Crystal	Symmetry	System	Functional	Magnetic-ion share of the DMFT DOS at the gap edge where that share is smaller (0 if gapless or if a wide band sets the gap) [%]	DMFT average long-lived local moment per Mn atom [μB]
Zr4MnCu	I422	double counting: fixed, bands: r2scan, kelvin: 600	r2SCAN+DMFT at 600 K with a fixed double counting	0.00	1.33